Simulation summary

Calculations on the recoil ejection of TiO2 from the surface of initially bare TiN(100), then modified (N replaced by O: 2.8 per nm²) (kick along the outward normal to the group TiO2 as a whole with ligands that it shared with its neighbours, which has 3 Ti-N and 8 O-Ti bonds to the surface and whose Ti lies 0.22 Å below the highest atom, 0.71 nm² cell at 0 K, one trajectory after a recoil of 16.18 eV) with r2SCAN molecular dynamics yield a gain in potential energy (at 90.34 fs) of 10.94 eV, a gain in potential energy (at 116.22 fs) of 12.92 eV, a gain in potential energy (at 145.8 fs) of 11.03 eV and a gain in potential energy (at 181.32 fs) of 10.55 eV.

With r2SCAN molecular dynamics, we obtain for one impact of a neutral 5 eV H atom on Si(100)-(2×1):H with one H per dimer Si atom (normal incidence, b = 1.92 Å and 0.14 Å to Si atoms at 1.2 Å and 2.5 Å below the top respectively, Ts = 0 K, depth counted from the highest atom of the host, positive below) (remark: one trajectory, not a mean) a gain in potential energy (at 12.9 fs) of 4.52 eV, a gain in potential energy (at 13.2 fs) of 4.58 eV, a gain in potential energy (at 18 fs) of -0.57 eV, a gain in potential energy (at 24.4 fs) of 0.36 eV, a gain in potential energy (at 31.1 fs) of 0.52 eV and a gain in potential energy (at 35.6 fs) of 0.57 eV.

With r2SCAN molecular dynamics, we obtain for the recoil ejection of Cu from the surface of surface obtained by adding 7.9 Cl atoms per nm² to bare Cu(100) (θ = 0° kick along the outward normal to Cu, 6.237 eV, anchored by 8 Cu-Cu and 2 Cu-Cl bonds, 1.66 Å below the highest atom, 1.01 nm² cell, 0 K, single trajectory) a gain in potential energy (at 107.72 fs) of 3.21 eV, a gain in potential energy (at 136.91 fs) of 3.58 eV, a gain in potential energy (at 163.32 fs) of 4.30 eV and a gain in potential energy (at 189.18 fs) of 4.99 eV.

Calculations on the recoil ejection of Si(NH2)2 from the surface of NH₂/NH-terminated a-Si₃N₄, reconstructed, then dosed with HF at 1.7 nm⁻² (13.83 eV center-of-mass recoil of Si(NH₂)₂ along the outward normal, with its Si atom 1.98 Å below the highest atom and 2 Si-N bonds to the substrate, cell area 1.16 nm², T = 0 K, one trajectory) with r2SCAN molecular dynamics (remark: a learned potential made the glass) yield a gain in potential energy (at 8.11 fs) of 2.16 eV, a gain in potential energy (at 16.86 fs) of 5.16 eV, a gain in potential energy (at 28.86 fs) of 8.21 eV, a gain in potential energy (at 48.36 fs) of 11.32 eV, a gain in potential energy (at 78.3 fs) of 10.04 eV and a gain in potential energy (at 114.73 fs) of 10.87 eV.

With r2SCAN molecular dynamics, we obtain for the recoil ejection of HfCl from the surface of amorphous HfO₂ with 6.7 OH per nm², then with OH replaced by Cl at 6.7 per nm² (single-trajectory MD, 15.26 eV recoil of the whole HfCl group along the outward surface normal, 2 Hf-O and 3 Hf-Cl bonds to the surface, Hf 2.37 Å below the highest atom, 1.19 nm² cell, 0 K) (remark: a learned potential made the glass) a gain in potential energy (at 15.14 fs) of 1.58 eV, a gain in potential energy (at 31.43 fs) of 4.14 eV, a gain in potential energy (at 48.28 fs) of 6.03 eV, a gain in potential energy (at 68.64 fs) of 7.00 eV, a gain in potential energy (at 95.64 fs) of 8.54 eV and a gain in potential energy (at 126.54 fs) of 10.47 eV.

Calculations on the recoil ejection of O from the surface of amorphous Al₂O₃ (bare surface) (outward normal impulse on the oxygen atom, bound to the surface via 3 aluminum neighbors and recessed 0.71 Å from the highest atom, recoil energy 12.44 eV, one trajectory in a 1.11 nm² cell at 0 K) with r2SCAN molecular dynamics (remark: a learned potential made the glass) yield a gain in potential energy (at 50.77 fs) of 9.71 eV and a gain in potential energy (at 64.24 fs) of 9.71 eV.

Calculations on one impact of a neutral 25 eV Ar atom on α-quartz SiO₂(0001) with 9.7 geminal silanols per nm² (incident along the normal, aimed at a point 0.1 Å from the highest Si atom, on a line that passes 1.36 Å from O at the top and 1.42 Å from O 0.2 Å below the top, slab at 0 K, depths below the host's highest atom, negative above it) with r2SCAN molecular dynamics (remark: the total energy wasn't well conserved; one trajectory, not a mean) yield a gain in potential energy (at 279 fs) of 8.28 eV.

With r2SCAN molecular dynamics, we obtain for the recoil ejection of MoF6S2 from the surface of monolayer of MoS2, then modified (added F: 5.7 per nm²) (kick along the outward normal to the group MoF6S2 as a whole, which has 1 Mo-S bond to the surface and whose Mo lies 2.59 Å below the highest atom, 1.40 nm² cell at 0 K, one trajectory after a recoil of 0.5506 eV) a gain in potential energy (at 86.5 fs) of 0.14 eV, a gain in potential energy (at 191.11 fs) of 0.28 eV and a gain in potential energy (at 338.22 fs) of 0.36 eV.